Simulation summary

With r²SCAN, we obtain for tetragonal AuYOSe (P4/nmm, No. 129) a zz component of the Se electric-field-gradient tensor in its principal axis system of 25.0 ×10²¹ V/m² and a quadrupole asymmetry parameter for selenium of 0.00.